Calculated properties

Task: estimate the r²SCAN result for the V-Rh compound VRh₇ (Fm-3m).
Answer: electron-phonon coupling constant λ 0.485 and electrons' mean free path at 300 K 5.822 nm

Task: estimate the r²SCAN result for the yttrium indium scandium telluride YInSc₂Te₂ (P4mm) (+1.6% biaxial strain in the (001) plane).
Answer: volume 27.0 Å³ per atom

Q: What does PBEsol give for ordered Mg₀.₂₅Hg₀.₇₅S (P-43m)?
A: The elastic constant C44 is 24.13 GPa, the Poisson's ratio (Hill average) is 0.376, the longitudinal speed of sound in a polycrystal is 3.562 km/s, the transverse speed of sound in a polycrystal is 1.587 km/s and the elastic Debye temperature is 183.3 K.

Task: estimate the LDA result for Sb₂SeSTe (Cc) (remark: doubtful: it relaxed to a cell whose proportions differ from the given one's by over 8%).
Answer: formation energy -0.12 eV per atom